Relaxed structures from a DFT study of these cases:
- an N vacancy with added H near the interface of SiO2 on the polar faces of GaN
- an N vacancy near the interface of SiO2 on the polar faces of GaN

They can include metastable forms and reference structures, such as a clean host or a free molecule. Learned potentials proposed many of the starting structures, and made any amorphous part.

A periodic cell (Ga79H7N74O73Si33), relaxed in r2SCAN:
266
Lattice="11.4786 0 0 -0.4415 11.4701 0 0.483 -0.349 25.1699" pbc="T T T"
N 2.326 8.862 0.442
N 8.485 7.244 0.487
N 4.609 11.131 0.626
N 9.416 4.189 0.667
N 6.283 4.901 0.746
N 3.259 5.744 0.739
N 0.143 6.497 0.708
N 5.427 8.017 0.71
N 1.041 3.478 0.845
N 10.731 9.591 0.815
N 7.731 10.38 0.846
N 1.909 0.48 0.857
N 10.327 1.208 0.901
N 7.196 1.96 0.932
N 4.158 2.744 1.006
Ga 8.06 5.46 1.222
Ga 10.281 7.76 1.235
Ga 4.091 9.36 1.233
Ga 11.15 4.752 1.344
Ga 1.906 7.074 1.266
Ga 7.213 8.57 1.326
Ga 1.05 10.105 1.318
Ga 6.771 0.141 1.403
Ga 3.739 0.905 1.367
Ga 8.989 2.452 1.428
Ga 2.788 4.005 1.448
Ga 5.039 6.203 1.413
Ga 0.577 1.719 1.502
Ga 9.469 10.907 1.491
Ga 5.913 3.249 1.603
N 8.161 5.54 3.168
N 1.924 7.054 3.249
N 10.289 7.807 3.221
N 4.107 9.321 3.239
N 3.692 0.906 3.347
N 11.184 4.732 3.3
N 7.194 8.558 3.279
N 1.038 10.084 3.28
N 6.755 0.15 3.367
N 0.587 1.686 3.423
N 8.953 2.449 3.384
N 2.781 3.983 3.381
N 5.041 6.236 3.368
N 9.422 10.858 3.416
N 5.896 3.276 3.528
Ga 9.412 4.253 3.926
Ga 3.242 5.774 3.949
Ga 0.135 6.534 3.887
Ga 8.545 7.298 3.898
Ga 5.426 8.04 3.934
Ga 2.356 8.823 3.934
Ga 10.756 9.559 3.944
Ga 1.917 0.388 3.967
Ga 10.287 1.183 4.023
Ga 7.189 1.936 4.029
Ga 4.1 2.697 4.019
Ga 1.013 3.481 3.999
Ga 7.637 10.333 3.973
Ga 4.548 11.086 3.97
Ga 6.5 5.083 4.132
N 1.854 0.363 5.921
N 0.974 3.454 5.931
N 9.385 4.235 5.877
N 3.153 5.759 5.894
N 0.101 6.524 5.863
N 8.52 7.325 5.859
N 5.407 7.992 5.922
N 2.335 8.826 5.901
N 10.733 9.562 5.898
N 7.607 10.326 5.93
N 4.529 11.069 5.94
N 10.251 1.162 5.971
N 7.123 1.949 5.975
N 3.992 2.626 5.964
Ga 7.941 5.499 6.326
Ga 8.915 2.471 6.534
Ga 11.127 4.734 6.521
Ga 1.854 7.045 6.505
Ga 10.254 7.793 6.527
Ga 9.394 10.815 6.544
Ga 6.734 0.121 6.585
Ga 3.597 0.838 6.572
Ga 0.563 1.667 6.565
Ga 2.713 3.979 6.57
H 5.382 4.7 6.556
Ga 7.178 8.531 6.564
Ga 4.094 9.294 6.589
Ga 0.988 10.07 6.582
Ga 5.717 3.079 6.669
Ga 4.83 6.289 6.667
N 7.946 5.48 8.42
N 1.897 7.032 8.436
N 6.735 0.115 8.54
N 3.605 0.875 8.525
N 0.577 1.652 8.524
N 8.888 2.435 8.46
N 2.684 3.995 8.514
N 11.102 4.704 8.466
N 10.226 7.78 8.482
N 7.163 8.543 8.529
N 9.406 10.795 8.496
N 5.801 3.165 8.582
N 4.935 6.277 8.597
N 4.097 9.301 8.562
N 0.983 10.071 8.561
Ga 10.238 1.16 9.014
Ga 0.122 6.507 8.993
Ga 3.987 2.698 9.109
Ga 9.307 4.226 9.069
Ga 8.462 7.235 9.141
Ga 4.514 11.114 9.147
Ga 1.867 0.374 9.243
Ga 7.152 1.912 9.165
Ga 0.929 3.445 9.188
Ga 6.228 4.961 9.227
Ga 3.157 5.754 9.218
Ga 5.436 8.03 9.236
Ga 2.303 8.778 9.156
Ga 10.711 9.522 9.208
Ga 7.65 10.317 9.171
N 10.197 1.168 10.892
N 0.195 6.508 10.857
N 3.936 2.741 10.985
N 9.306 4.2 11.022
N 7.098 1.934 11.105
N 3.18 5.746 11.136
N 8.467 7.241 11.139
N 2.34 8.78 11.104
N 7.71 10.347 11.119
N 4.502 11.134 11.131
N 0.855 3.413 11.211
N 6.179 4.936 11.245
N 5.453 8.04 11.25
N 1.893 0.389 11.294
N 10.755 9.468 11.254
Ga 4.091 9.325 11.511
Ga 11.056 4.827 11.575
Ga 10.305 7.574 11.647
Ga 6.772 0.138 11.716
Ga 0.395 1.555 11.715
Ga 8.895 2.412 11.661
Ga 5.686 3.101 11.733
Ga 9.506 10.893 11.679
Ga 3.711 1.025 11.768
Ga 2.664 3.98 11.825
Ga 7.979 5.431 11.759
Ga 1.847 6.986 11.806
Ga 7.249 8.596 11.887
Ga 1.06 10.017 11.927
Ga 4.884 6.247 11.964
O 10.59 6.022 13.03
O 10.952 0.328 13.182
O 4.867 2.028 13.222
H 2.655 3.905 13.348
H 1.616 6.937 13.313
O 8.938 2 13.429
O 6.635 -0.179 13.457
O 8.154 5.279 13.55
O 7.408 8.924 13.681
O 1.47 9.783 13.669
O 4.798 6.346 13.791
Si 9.577 5.564 14.229
Si 9.817 0.931 14.251
Si 7.075 10.342 14.408
O 8.499 11.117 14.739
Si 4.957 2.418 14.822
O 6.055 3.632 14.87
O 3.174 8.077 14.88
Si 2.396 9.495 14.942
O 10.128 4.245 14.957
O 3.559 10.641 14.957
Si 3.932 6.666 15.118
O 9.61 6.824 15.248
O 3.51 2.909 15.349
O 2.814 5.486 15.333
O 10.577 1.679 15.467
O 0.976 3.504 15.678
O 6.111 10.229 15.722
O 5.441 1.196 15.753
Si 10.888 3.207 15.931
Si 2.488 4.02 15.937
O 7.365 5.848 16.021
Si 4.747 11.074 15.981
Si 6.775 4.318 16.155
O 1.557 9.555 16.308
Si 8.519 6.95 16.422
O 4.786 6.794 16.532
O 8.201 8.531 16.642
O 7.904 3.302 16.697
O 10.519 9.876 16.848
O 5.621 4.447 17.292
O 10.351 3.358 17.468
O 2.614 4.103 17.524
Si 0.509 9.59 17.51
Si 9.037 9.657 17.477
O 4.232 10.798 17.488
O 8.129 10.984 17.666
Si 5.272 5.94 17.848
O 9.12 6.473 17.848
Si 8.819 3.212 18.042
O 0.53 8.162 18.298
O 0.931 10.79 18.533
O 6.606 6.439 18.674
O 8.574 1.828 18.819
Si 2.752 4.863 18.924
O 4.064 5.822 18.909
Si 4.886 -0.179 19.017
Si 8.021 0.321 18.979
Si 8.141 5.982 19.049
O 9.386 9.201 19
O 6.431 0.269 19.128
O 8.357 4.372 19.084
O 1.463 5.797 19.21
O 4.007 1.161 19.279
Si 1.002 7.3 19.592
O 2.925 3.659 19.968
O 4.04 10.05 20.005
Si 1.212 -0.14 20.062
O 2.283 8.047 20.231
O 1.663 1.4 20.286
Si 3.144 2.098 20.293
Si 9.444 10.113 20.349
O 8.16 11.086 20.326
O 8.61 6.638 20.439
O 10.708 11.109 20.474
O 11.244 7.143 20.648
Si 2.886 9.374 20.938
O 1.693 10.46 21.059
Si 9.779 7.376 21.286
O 9.492 8.962 21.467
O 3.977 2.189 21.673
O 5.348 0.035 22.353
O 3.273 8.922 22.456
Si 4.849 1.484 22.817
O 9.666 6.77 22.809
O 5.732 8.971 23.448
O 4.949 4.474 23.513
O 11.082 4.615 23.507
O 1.153 7.656 23.505
O 6.073 2.237 23.579
O 9.821 2.237 23.574
O 8.384 4.408 23.619
O 2.357 5.036 23.585
O 1.148 1.189 23.728
O 6.993 6.58 23.66
O 7.797 -0.217 23.815
O 4.293 6.912 23.814
Si 2.327 8.704 23.777
O 8.323 8.669 23.809
Ga 5.613 10.714 23.803
O 9.925 10.667 23.82
Ga 0.791 5.906 23.918
Si 8.544 7.087 23.929
O 1.696 10.21 23.874
O 3.723 1.067 23.977
Si 9.823 3.773 24.015
Ga 6.631 4.001 23.977
Ga 10.881 0.904 24.096
Si 3.808 5.38 24.11
Si 5.75 7.562 24.108
Si 8.456 10.196 24.243
Si 2.343 0.29 24.267
H 1.545 3.071 24.992
H 11.159 9.37 24.969
H 7.611 1.595 25.076
H 4.754 2.419 25.162

A periodic cell (Ga79H7N74O73Si33, charge -1, net moment 1 μB), relaxed in r2SCAN:
266
Lattice="11.4786 0 0 -0.4415 11.4701 0 0.483 -0.349 25.1699" pbc="T T T"
N 2.306 8.859 0.432
N 8.471 7.247 0.464
N 9.404 4.174 0.633
N 4.597 11.125 0.611
N 6.257 4.895 0.699
N 3.216 5.735 0.68
N 0.118 6.487 0.699
N 5.416 8.032 0.66
N 1.892 0.474 0.85
N 1.011 3.476 0.845
N 10.714 9.586 0.823
N 7.72 10.371 0.838
N 10.312 1.205 0.904
N 7.204 1.933 0.88
N 4.105 2.73 0.951
Ga 8.051 5.454 1.161
Ga 10.264 7.754 1.248
Ga 4.078 9.355 1.23
Ga 4.991 6.218 1.32
Ga 1.883 7.065 1.262
Ga 7.198 8.561 1.328
Ga 1.034 10.101 1.329
Ga 6.759 0.131 1.408
Ga 3.721 0.893 1.372
Ga 8.975 2.454 1.438
Ga 2.763 4.006 1.437
Ga 11.12 4.747 1.357
Ga 0.563 1.714 1.511
Ga 5.879 3.194 1.484
Ga 9.452 10.904 1.503
N 8.145 5.536 3.091
N 4.967 6.268 3.242
N 1.905 7.048 3.24
N 10.269 7.798 3.23
N 4.101 9.315 3.228
N 3.682 0.897 3.34
N 11.149 4.733 3.312
N 7.187 8.544 3.276
N 1.028 10.079 3.285
N 6.749 0.146 3.362
N 0.574 1.683 3.427
N 8.938 2.462 3.388
N 5.862 3.214 3.399
N 2.761 3.98 3.363
N 9.409 10.86 3.423
Ga 6.373 5.043 3.791
Ga 0.125 6.533 3.906
Ga 8.521 7.265 3.917
Ga 5.418 8.02 3.944
Ga 2.353 8.814 3.937
Ga 1.91 0.387 3.979
Ga 10.269 1.19 4.037
Ga 7.169 1.943 4.038
Ga 4.086 2.695 4.022
Ga 0.994 3.484 4.004
Ga 9.361 4.277 3.951
Ga 3.229 5.768 3.958
Ga 10.742 9.556 3.954
Ga 7.624 10.325 3.988
Ga 4.542 11.077 3.977
H 6.88 5.493 5.218
N 1.869 0.374 5.928
N 0.953 3.465 5.934
N 9.314 4.291 5.912
N 3.222 5.742 5.895
N 0.129 6.528 5.88
N 8.552 7.338 5.881
N 5.435 7.918 5.914
N 2.353 8.816 5.899
N 10.747 9.581 5.905
N 7.601 10.343 5.941
N 4.538 11.048 5.939
N 10.24 1.185 5.981
N 7.092 2.017 5.973
N 4.009 2.646 5.958
Ga 8.882 2.495 6.548
Ga 11.109 4.746 6.533
Ga 1.925 7.018 6.51
Ga 10.287 7.812 6.541
Ga 6.726 0.181 6.575
Ga 3.636 0.863 6.566
Ga 0.565 1.671 6.569
Ga 5.729 3.425 6.611
Ga 2.721 3.981 6.555
Ga 7.995 5.591 6.626
Ga 5.088 5.992 6.644
Ga 7.174 8.527 6.568
Ga 4.139 9.233 6.575
Ga 1.018 10.073 6.578
Ga 9.391 10.827 6.55
N 1.924 7.028 8.445
N 6.757 0.133 8.537
N 3.632 0.882 8.524
N 0.592 1.656 8.53
N 8.909 2.452 8.481
N 2.706 3.995 8.509
N 11.129 4.708 8.482
N 10.261 7.795 8.503
N 7.195 8.546 8.548
N 9.425 10.805 8.505
N 5.826 3.204 8.586
N 8.04 5.507 8.631
N 4.974 6.255 8.629
N 4.13 9.294 8.556
N 1.015 10.076 8.559
Ga 10.251 1.169 9.022
Ga 0.153 6.513 9.008
Ga 4.033 2.711 9.09
Ga 2.336 8.777 9.145
Ga 4.54 11.113 9.127
Ga 1.896 0.382 9.227
Ga 7.151 1.94 9.151
Ga 0.966 3.451 9.184
Ga 9.367 4.212 9.157
Ga 3.203 5.754 9.209
Ga 8.511 7.283 9.227
Ga 5.46 8.005 9.222
Ga 10.743 9.538 9.209
Ga 7.662 10.33 9.171
Ga 6.26 4.968 9.289
N 10.223 1.172 10.907
N 0.218 6.51 10.879
N 3.968 2.744 10.981
N 7.125 1.938 11.11
N 9.355 4.188 11.102
N 3.21 5.746 11.142
N 2.369 8.785 11.099
N 7.733 10.353 11.129
N 4.529 11.136 11.122
N 0.893 3.418 11.214
N 8.51 7.263 11.215
N 1.917 0.392 11.292
N 6.213 4.939 11.311
N 5.484 8.04 11.262
N 10.788 9.479 11.256
Ga 4.125 9.325 11.492
Ga 11.103 4.829 11.617
Ga 6.793 0.144 11.714
Ga 3.735 1.026 11.743
Ga 0.429 1.566 11.699
Ga 8.915 2.401 11.692
Ga 5.714 3.102 11.741
Ga 10.35 7.591 11.68
Ga 9.531 10.894 11.687
Ga 2.701 3.981 11.822
Ga 8.017 5.436 11.796
Ga 1.884 6.99 11.803
Ga 7.267 8.609 11.911
Ga 1.092 10.022 11.915
Ga 4.907 6.254 11.979
O 10.654 6.018 13.082
O 10.945 0.301 13.206
O 4.888 2.033 13.23
H 2.679 3.908 13.348
H 1.665 6.956 13.313
O 6.651 -0.167 13.462
O 8.943 1.989 13.463
O 8.196 5.293 13.591
O 7.413 8.934 13.709
O 1.474 9.773 13.666
O 4.794 6.369 13.813
Si 9.824 0.916 14.274
Si 9.621 5.568 14.261
Si 7.076 10.353 14.423
Si 4.971 2.422 14.823
O 8.493 11.12 14.792
O 6.067 3.638 14.888
O 3.163 8.084 14.937
Si 2.389 9.505 14.946
O 10.147 4.247 15.008
O 3.551 10.652 14.962
Si 3.927 6.673 15.138
O 2.81 5.489 15.348
O 9.635 6.829 15.284
O 3.524 2.913 15.355
O 10.591 1.667 15.489
O 0.991 3.486 15.715
O 6.099 10.232 15.73
O 5.445 1.202 15.765
Si 2.501 4.018 15.946
Si 10.901 3.191 15.959
O 7.369 5.854 16.044
Si 4.741 11.082 15.983
Si 6.786 4.322 16.17
O 1.535 9.592 16.305
Si 8.526 6.953 16.437
O 4.782 6.787 16.556
O 7.916 3.308 16.715
O 8.19 8.531 16.655
O 10.497 9.895 16.854
O 5.635 4.445 17.314
O 10.361 3.334 17.501
O 2.648 4.099 17.532
Si 0.491 9.611 17.506
Si 9.016 9.668 17.482
O 4.221 10.803 17.491
O 8.099 10.987 17.683
Si 5.276 5.936 17.866
O 9.123 6.48 17.867
Si 8.824 3.208 18.063
O 0.519 8.182 18.294
O 0.909 10.81 18.532
O 6.607 6.438 18.695
O 8.559 1.828 18.843
Si 2.753 4.869 18.928
O 4.074 5.816 18.936
Si 4.861 -0.165 19.017
Si 7.995 0.323 18.997
O 9.371 9.21 19.003
O 6.405 0.285 19.145
O 8.366 4.374 19.103
Si 8.143 5.983 19.063
O 1.462 5.814 19.179
O 3.976 1.177 19.259
Si 0.996 7.31 19.579
O 2.889 3.669 19.982
O 4.007 10.07 20.008
Si 1.185 -0.128 20.063
O 2.275 8.053 20.225
O 1.643 1.407 20.291
Si 3.121 2.107 20.288
O 8.13 11.077 20.34
Si 9.427 10.119 20.353
O 8.606 6.645 20.452
O 10.677 11.135 20.463
O 11.241 7.138 20.635
Si 2.86 9.383 20.942
O 1.653 10.457 21.057
Si 9.785 7.38 21.289
O 9.509 8.968 21.466
O 3.97 2.183 21.655
O 5.355 0.027 22.328
O 3.241 8.934 22.459
Si 4.84 1.467 22.795
O 9.672 6.778 22.809
O 5.724 8.972 23.38
O 9.817 2.222 23.537
O 4.928 4.477 23.462
O 11.064 4.606 23.474
O 2.333 5.053 23.512
O 1.127 7.653 23.499
O 6.053 2.235 23.55
O 8.371 4.387 23.581
O 6.99 6.585 23.626
O 1.135 1.193 23.726
O 7.788 -0.223 23.797
O 4.288 6.912 23.777
Si 2.294 8.705 23.782
O 8.308 8.678 23.783
Ga 5.604 10.706 23.792
O 9.917 10.666 23.818
O 3.706 1.033 23.938
Ga 6.61 4.001 23.934
Ga 0.767 5.897 23.912
Si 8.536 7.101 23.916
O 1.65 10.206 23.869
Si 9.811 3.757 23.986
Ga 10.869 0.903 24.105
Si 3.781 5.382 24.057
Si 5.743 7.572 24.064
Si 8.448 10.197 24.241
Si 2.321 0.282 24.263
H 7.667 1.533 25.025
H 1.503 3.063 24.993
H 11.143 9.366 24.978
H 4.643 2.393 25.105

A periodic cell (Ga79H7N74O73Si33, charge -1, net moment 1 μB), relaxed in r2SCAN:
266
Lattice="11.4786 0 0 -0.4415 11.4701 0 0.483 -0.349 25.1699" pbc="T T T"
N 2.33 8.861 0.439
N 8.492 7.24 0.488
N 4.615 11.131 0.619
N 9.424 4.188 0.665
N 6.29 4.898 0.743
N 3.267 5.745 0.742
N 0.15 6.496 0.713
N 5.433 8.016 0.71
N 1.049 3.48 0.85
N 10.738 9.59 0.816
N 7.74 10.379 0.838
N 1.916 0.48 0.853
N 10.338 1.207 0.9
N 7.209 1.953 0.917
N 4.159 2.744 0.996
Ga 8.066 5.455 1.237
Ga 10.287 7.758 1.246
Ga 4.097 9.36 1.239
Ga 1.915 7.072 1.279
Ga 7.22 8.569 1.332
Ga 1.057 10.106 1.326
Ga 6.778 0.138 1.405
Ga 3.747 0.906 1.374
Ga 8.997 2.451 1.434
Ga 11.155 4.75 1.357
Ga 5.05 6.2 1.43
Ga 0.587 1.721 1.509
Ga 2.798 4.007 1.461
Ga 9.475 10.907 1.496
Ga 5.92 3.238 1.593
N 8.164 5.532 3.173
N 10.293 7.805 3.225
N 4.108 9.325 3.231
N 3.698 0.907 3.344
N 11.191 4.732 3.306
N 1.931 7.056 3.253
N 7.203 8.555 3.274
N 1.042 10.087 3.282
N 6.763 0.137 3.357
N 0.598 1.691 3.425
N 8.965 2.446 3.381
N 2.795 3.988 3.387
N 5.055 6.234 3.375
N 9.43 10.859 3.416
N 5.905 3.251 3.504
Ga 9.415 4.252 3.942
Ga 0.143 6.534 3.899
Ga 8.544 7.287 3.908
Ga 5.432 8.047 3.945
Ga 2.363 8.826 3.941
Ga 1.927 0.392 3.976
Ga 10.297 1.184 4.03
Ga 7.201 1.921 4.034
Ga 4.115 2.699 4.032
Ga 1.027 3.487 4.011
Ga 3.258 5.781 3.973
Ga 10.76 9.558 3.951
Ga 7.645 10.326 3.981
Ga 4.555 11.088 3.976
Ga 6.504 5.049 4.173
N 1.868 0.373 5.926
N 0.998 3.467 5.94
N 9.393 4.235 5.886
N 3.179 5.787 5.907
N 0.11 6.53 5.869
N 8.521 7.314 5.862
N 5.396 8.084 5.909
N 2.333 8.838 5.903
N 10.74 9.563 5.902
N 7.628 10.311 5.932
N 4.529 11.095 5.939
N 10.275 1.164 5.974
N 7.168 1.874 5.965
N 4.026 2.648 5.97
Ga 7.885 5.48 6.33
Ga 8.922 2.465 6.528
Ga 11.133 4.738 6.522
Ga 1.873 7.049 6.51
Ga 10.252 7.79 6.526
Ga 9.402 10.818 6.545
Ga 6.747 0.099 6.585
Ga 3.617 0.873 6.572
Ga 0.581 1.679 6.566
Ga 5.815 3.138 6.61
Ga 2.754 4.004 6.569
H 5.438 4.747 6.589
Ga 4.928 6.318 6.648
Ga 7.177 8.524 6.56
Ga 4.088 9.326 6.59
Ga 0.994 10.08 6.582
N 7.942 5.481 8.425
N 1.891 7.043 8.443
N 6.739 0.113 8.546
N 3.607 0.885 8.529
N 0.58 1.66 8.527
N 8.892 2.436 8.46
N 2.692 4.009 8.517
N 11.104 4.71 8.47
N 10.222 7.784 8.486
N 7.162 8.547 8.534
N 9.409 10.802 8.5
N 5.809 3.164 8.575
N 4.923 6.306 8.629
N 4.093 9.317 8.568
N 0.983 10.079 8.563
Ga 10.241 1.167 9.012
Ga 0.122 6.514 8.991
Ga 4.004 2.71 9.092
Ga 9.303 4.229 9.061
Ga 8.455 7.235 9.134
Ga 4.516 11.125 9.146
Ga 1.871 0.382 9.235
Ga 7.149 1.917 9.154
Ga 0.94 3.456 9.179
Ga 6.213 4.969 9.209
Ga 3.163 5.771 9.217
Ga 5.431 8.042 9.242
Ga 2.305 8.787 9.156
Ga 10.712 9.527 9.202
Ga 7.652 10.319 9.17
N 10.2 1.173 10.894
N 0.192 6.513 10.858
N 3.937 2.748 10.979
N 9.306 4.203 11.023
N 7.103 1.936 11.105
N 3.174 5.751 11.147
N 8.466 7.244 11.144
N 2.34 8.787 11.109
N 7.712 10.351 11.123
N 4.503 11.143 11.135
N 0.858 3.421 11.208
N 6.176 4.943 11.249
N 1.892 0.393 11.294
N 5.453 8.053 11.268
N 10.757 9.473 11.253
Ga 4.091 9.335 11.519
Ga 11.055 4.83 11.567
Ga 10.303 7.582 11.636
Ga 6.772 0.143 11.711
Ga 0.401 1.566 11.702
Ga 8.896 2.416 11.657
Ga 5.688 3.107 11.716
Ga 9.508 10.897 11.674
Ga 3.709 1.033 11.754
Ga 2.666 3.984 11.822
Ga 7.976 5.433 11.754
Ga 1.844 6.993 11.807
Ga 7.25 8.601 11.888
Ga 1.061 10.023 11.923
Ga 4.883 6.254 11.959
O 10.6 6.013 13.036
O 10.947 0.321 13.187
O 4.87 2.035 13.222
H 2.646 3.9 13.347
H 1.608 6.954 13.314
O 8.946 2.011 13.433
O 6.642 -0.168 13.459
O 8.156 5.283 13.551
O 7.419 8.934 13.687
O 1.466 9.786 13.673
O 4.795 6.351 13.796
Si 9.819 0.935 14.25
Si 9.58 5.564 14.226
Si 7.079 10.351 14.406
Si 4.957 2.42 14.816
O 8.495 11.13 14.758
O 6.055 3.635 14.878
O 3.17 8.08 14.899
Si 2.393 9.499 14.94
O 10.12 4.251 14.978
O 3.557 10.644 14.959
Si 3.931 6.669 15.12
O 9.609 6.827 15.247
O 2.811 5.491 15.341
O 3.512 2.91 15.354
O 10.579 1.681 15.471
O 0.975 3.508 15.687
O 6.111 10.231 15.721
O 5.438 1.199 15.755
Si 10.887 3.207 15.934
Si 2.489 4.021 15.936
O 7.364 5.847 16.028
Si 4.749 11.077 15.977
Si 6.776 4.317 16.159
O 1.554 9.566 16.31
Si 8.52 6.949 16.421
O 4.786 6.791 16.538
O 8.199 8.53 16.648
O 7.905 3.301 16.704
O 10.515 9.879 16.85
O 5.626 4.446 17.303
O 10.353 3.353 17.477
O 2.62 4.101 17.525
Si 0.506 9.594 17.509
Si 9.033 9.659 17.478
O 4.238 10.796 17.487
O 8.122 10.983 17.672
O 9.122 6.472 17.847
Si 5.274 5.939 17.851
Si 8.821 3.21 18.047
O 0.529 8.165 18.296
O 0.926 10.793 18.535
O 6.607 6.44 18.68
O 8.574 1.827 18.826
Si 2.753 4.861 18.924
O 4.067 5.819 18.915
Si 4.883 -0.178 19.015
Si 8.017 0.321 18.985
Si 8.143 5.983 19.049
O 9.385 9.204 19
O 6.427 0.275 19.135
O 8.358 4.373 19.088
O 1.464 5.798 19.204
O 3.999 1.162 19.265
Si 1.003 7.301 19.589
O 2.918 3.657 19.969
O 4.035 10.053 20.004
Si 1.21 -0.141 20.066
O 2.286 8.047 20.224
O 1.666 1.397 20.29
Si 3.147 2.097 20.292
O 8.156 11.084 20.329
O 8.613 6.641 20.438
Si 9.443 10.113 20.351
O 10.704 11.114 20.472
O 11.245 7.142 20.643
Si 2.886 9.371 20.941
O 1.687 10.453 21.058
Si 9.783 7.374 21.29
O 9.5 8.961 21.465
O 3.996 2.184 21.658
O 5.353 0.027 22.354
O 3.275 8.914 22.453
Si 4.86 1.479 22.814
O 9.669 6.767 22.807
O 5.739 8.966 23.442
O 4.954 4.469 23.515
O 11.086 4.621 23.503
O 1.16 7.654 23.501
O 6.085 2.237 23.562
O 9.839 2.24 23.566
O 8.391 4.402 23.61
O 2.365 5.037 23.585
O 1.155 1.183 23.719
O 7.001 6.579 23.659
O 7.805 -0.227 23.796
O 4.301 6.908 23.812
Si 2.334 8.701 23.784
O 8.336 8.666 23.802
Ga 5.62 10.709 23.808
O 9.932 10.669 23.811
Ga 0.8 5.904 23.932
Si 8.551 7.085 23.935
O 1.709 10.211 23.866
O 3.725 1.074 23.964
Si 9.831 3.774 24.017
Ga 6.638 4.001 23.983
Ga 10.889 0.905 24.103
Si 3.816 5.378 24.118
Si 5.757 7.559 24.113
Si 8.465 10.194 24.24
Si 2.35 0.29 24.266
H 1.555 3.076 24.997
H 11.165 9.367 24.97
H 7.633 1.583 25.062
H 4.738 2.421 25.152
